DFT results

Zn3In2Te6 (space group C2) by HSE06 → computed smallest direct gap 1.57 eV
AgReO4 (space group I41/a), (136) surface by r2SCAN+rVV10 → surface energy γ 0.50 J/m²